We ran r2SCAN on the (001) surface of MgPd2Ag6 (space group C2/m) (12.0 Å film) and found that its surface energy is 1.15 J/m2.